Simulation summary

| Compound | Symmetry | Case | Method | Remark | Result |
|---|---|---|---|---|---|
| cesium rubidium thallium bromide CsRb3TlBr5 | P1, No. 1 | - | HSE12s | - | G_VRH 6.31 GPa; E_Hill 16.19 GPa; highest Γ-point phonon frequency of the simulation cell 99.36 1/cm; mixing energy relative to Cs4TlBr5 and Rb4TlBr5 in the I4 structure 3.608 meV per atom; Poisson's ratio (Voigt–Reuss–Hill average) 0.284; longitudinal wave velocity of the polycrystalline aggregate 2.325 km/s |
| Cu2TeBr6 | R-3, No. 148 | [1-100] axis strained uniaxially by -1.2% | M05 | - | calculated E_g 3.54 eV |
| TiVMo2O6 | R3 | - | HSE06 | doubtful | max. atomic spin moment m_s 2.256 μ_B |
| Mg4TeSe3 | P-43m | - | LDA | - | E_f -1.12 eV per atom |